Simulation summary

* Bi2FeGaO6 (P1): r²SCAN+U hole mass (at 14° from the normal to the bc plane) 0.98 m_e, hole mass (at 13° from [01−1]) 1.3 m_e, hole mass (at 5° from [011]) 6.4 m_e
* F1 Fe1 Na1 O4 P1 (Pbcn, no. 60): r²SCAN+U hole mass (along c) 19 m_e, hole mass (along a) 38 m_e
* Ba1 Cu2 S1 Se3 Si1 (P1, no. 1): r²SCAN+rVV10 hole mass (at 15° from the normal to the ac plane) 0.53 m_e, hole mass (at 7° from [101]) 1.6 m_e, hole mass (at 16° from [10−1]) 1.6 m_e
* Na8AmSi6O18 (R-3m): DFT-r2SCAN hole mass (in the ab plane) 18 m_e, hole mass (along c) 20 m_e
* TlCrF3 (P4/mbm): r²SCAN+U hole mass (in the ab plane) 5.1 m_e, hole mass (along c) 3.5 m_e
* Fe1 K3 Se3 (P2₁/c, no. 14): r²SCAN+rVV10 hole mass (along b) 6.4 m_e, hole mass (at 15° from a) 14 m_e, hole mass (at 15° from the normal to the ab plane) 17 m_e
* Ba1 H9 Mn1 (P6₃/mmc, no. 194): DFT-r2SCAN hole mass (in the ab plane) 14 m_e, hole mass (along c) 4.0 m_e
* Au1 Cr1 S2 (R3m, no. 160): DFT-r2SCAN hole mass (in the ab plane) 1.8 m_e, hole mass (along c) 0.66 m_e
* Au1 Cu1 S1 (Cmcm, no. 63): DFT-r2SCAN hole mass (along b) 0.82 m_e, hole mass (along a) 0.86 m_e, hole mass (along c) 2.7 m_e
* Nd1 O1 Sb1 Zn1 (P4/nmm, no. 129): DFT-r2SCAN hole mass (in the ab plane) 0.24 m_e, hole mass (along c) 2.0 m_e
* Li1 O3 Sr1 Tl1 (P2₁/m, no. 11): DFT-r2SCAN hole mass (along [101]) 1.7 m_e, hole mass (along b) 3.5 m_e, hole mass (along [10−1]) 6.4 m_e
* Cl6 In2 La1 Li1 (C2/m, no. 12): r²SCAN+rVV10 hole mass (along b) 1.3 m_e, hole mass (at 12° from a) 2.2 m_e, hole mass (at 12° from the normal to the ab plane) 3.3 m_e
* hexagonal rubidium magnesium fluoride: DFT-r2SCAN hole mass (in the ab plane) 8.4 m_e, hole mass (along c) 33 m_e
* K2AgCl2F2 (Cmce): DFT-r2SCAN hole mass (along b) 1.3 m_e, hole mass (along c) 1.4 m_e
* As1 Bi1 Ca1 Cd1 Sr1 (Cmc2₁, no. 36): r²SCAN+rVV10 hole mass (along a) 0.085 m_e, hole mass (along b) 0.40 m_e, hole mass (along c) 0.71 m_e
* As1 Cl6 K2 Na1 (R3̄, no. 148): r²SCAN+rVV10 hole mass (in the ab plane) 10 m_e, hole mass (along c) 1.9 m_e
* Br2 I1 Mn1 Rb1 (P2₁/m, no. 11): r²SCAN+U+rVV10 hole mass (along a) 2.2 m_e, hole mass (normal to the ab plane) 6.8 m_e, hole mass (along b) 7.8 m_e
* B1 Fe1 H1 K1 O9 P2 (P1̄, no. 2): r²SCAN+U hole mass (at 3° from a) 5.7 m_e, hole mass (at 12° from the normal to the ac plane) 18 m_e, hole mass (at 14° from the normal to the ab plane) 39 m_e
* Tl3Ca2USe6 (C2/m): r²SCAN+rVV10 hole mass (normal to the ab plane) 0.49 m_e, hole mass (along b) 1.3 m_e, hole mass (along a) 2.5 m_e
* Ba4 N5 Np1 (I4, no. 79): DFT-r2SCAN hole mass (in the ab plane) 0.82 m_e, hole mass (along c) 1.8 m_e
* KUO3I (P21/m): DFT-r2SCAN hole mass (along b) 1.0 m_e, hole mass (at 24° from the normal to the bc plane) 1.5 m_e, hole mass (at 9° from [10−1]) 4.3 m_e
* C8H8HgN4S2 (Fdd2): r²SCAN+rVV10 hole mass (along c) 0.65 m_e, hole mass (along a) 3.2 m_e, hole mass (along b) 34 m_e
* Ba2InAsO (P21/m): r²SCAN+rVV10 hole mass (at 6° from [101]) 1.1 m_e, hole mass (along b) 1.5 m_e, hole mass (at 21° from a) 3.3 m_e
* As1 Ba2 N1 Zn1 (P2₁/m, no. 11): r²SCAN+rVV10 hole mass (along b) 0.13 m_e, hole mass (along c) 0.94 m_e